α-alumina [#167], beryllium-for-aluminum substitution (Be_Al), charge +1, spin 1, about C1 symmetry, nucleus: Al with 6 O at 1.82 to 1.98 Å, 1.89 Å from the atom with the most spin
functional: PBEsol on HSE06 geometries
remark: the isotropic part lacks core polarization
isotropic ²⁷Al hyperfine coupling a: -9.81 MHz
axial ²⁷Al hyperfine coupling b (A∥ = a + 2b): 0.47 MHz

2H-aluminum nitride, sulfur-hafnium pair (S_N–Hf_Al), charge +1, spin 1/2, about Cs symmetry, nucleus: Al with 3 N at 1.85 to 1.86 Å and 1 S at 2.21 Å, 3.83 Å from the atom with the most spin
functional: PBEsol on HSE06 geometries
remark: the isotropic part lacks core polarization
isotropic ²⁷Al hyperfine coupling a: 45.4 MHz
axial ²⁷Al hyperfine coupling b (A∥ = a + 2b): 3.77 MHz

h-boron nitride, boron-aluminum pair (B_N–Al_B), at the measured lattice, charge +1, spin 1/2, about Cs symmetry, nucleus: Al with 3 N at 1.77 to 1.99 Å, part of the defect, 2.19 Å from the atom with the most spin
functional: PBEsol on HSE06 geometries
remark: the isotropic part lacks core polarization
isotropic ²⁷Al hyperfine coupling a: 154 MHz
axial ²⁷Al hyperfine coupling b (A∥ = a + 2b): 14.9 MHz

4H-silicon carbide, boron-aluminum pair (B_C–Al_Si), 4H polytype, charge -1, spin 1/2, on the hexagonal site of Si and the quasi-cubic site of C, about Cs symmetry, nucleus: Al with 3 C at 1.96 Å and 1 B at 2.12 Å, part of the defect, 2.12 Å from the atom with the most spin
functional: DD-PBE0 on HSE06 geometries
remark: the isotropic part lacks core polarization
isotropic ²⁷Al hyperfine coupling a: 65.4 MHz
axial ²⁷Al hyperfine coupling b (A∥ = a + 2b): 27.7 MHz